Computed values

The reaction O-Co(MeCp)* + H2O → O-Co(OH)* + MeCpH (co-reactant's ligand exchange; following O-H* + Co(MeCp)2 → O-Co(MeCp)* + MeCpH; the grafted Co is bonded to one O and one OH of the surface) on α-cristobalite SiO2(101) with 4.9 Q3 silanols (single Si-OH) per nm² (cell cross-section 1.63 nm² parallel to the surface) was studied in HSE06-D3(BJ)//r²SCAN+rVV10 (remark: r2SCAN+rVV10 missed its lab check on barriers; a higher saddle may lie on the way; a spin crossing wasn't calculated; the reference surface relaxed to a lower form), where its activation barrier relative to the adsorbed state equals 0.82 eV, its apparent barrier referenced to separated reactants equals 0.38 eV, its reverse barrier from the adsorbed products equals 0.80 eV and its overall barrier height, largest energy difference between any state and a later, higher one, counting desorption equals 1.12 eV.